Crystal & Space group & System & Method & Remark & Substitution energy [eV] \\
\hline
CdCN2 & R-3m & Ge substituting for C, 1 in 16 & GGA-PBEsol & - & 2.9 \\
Y2CoS2Te2O14 & P-1 & La substituting for Y, 1 in 4 & r2SCAN+rVV10 & doubtful: it includes the strain energy of another functional's geometry & 0.2 \\
AlB2-type YB₂ & P6/mmm & Gd-on-Y substitution (Gd_{Y}), 1 in 18 & HSE & - & 0.5 \\
BeCN₂ & I-4m2 & Ge-on-C substitution (Ge_{C}), 1 in 9 & GGA-PBEsol & - & 3.7 \\
KTlI2 & R-3m & Pb substituting for Tl, 1 in 7 & r²SCAN & - & 1.8 \\
TiPt4Pd3Si8 & Pm & Ru substituting for Pt (site 3 of 4), 1 in 8 & TM & doubtful: it includes the strain energy of another functional's geometry & 0.0 \\
VRu2Si & P4/mmm & Mo substituting for V, 1 in 8 & optB88-vdW & doubtful: it includes the strain energy of another functional's geometry & 1.8 \\
Sr2Pt3Al4Ge & P-4m2 & Zn substituting for Ge, 1 in 4 & MACE-MPA-0 (machine-learned potential) & - & 0.2 \\
ScHfTi2Sb2 & I4mm & Mo substituting for Ti, 1 in 10 & HSE & doubtful: it includes the strain energy of another functional's geometry & 0.3 \\
TaWMo₁₄ & P4/mmm & Nb-on-Mo substitution (Nb_{Mo}) (site 3 of 5), 1 in 28 & r2SCAN+SOC & doubtful: it includes the strain energy of another functional's geometry & -0.4 \\
Hf₂S & P6₃/mmc & Re-on-Hf substitution (Re_{Hf}), 1 in 16 & GGA-PBEsol & - & 2.2 \\
Si₈CGe₇ & Pmm2 & Bi-on-Si substitution (Bi_{Si}) (site 4 of 6), 1 in 16 & PET-OMAD-S (machine-learned potential) & - & 1.5 \\
Sr₅Ag₂In & Fmmm & La-on-Sr substitution (La_{Sr}) (9-fold site), 1 in 20 & PET-OMAD-S (machine-learned potential) & - & 0.3 \\
TiTaCo3Cu & R3m & Hf substituting for Ti, 1 in 4 & r²SCAN & - & -0.1 \\
LuAlO₃ & Imma & Cd-on-Al substitution (Cd_{Al}), 1 in 8 & GGA-PBEsol & - & 8.4 \\
LaNiO₆At & P312 & Ba-on-La substitution (Ba_{La}), 1 in 6 & r²SCAN & - & 2.8 \\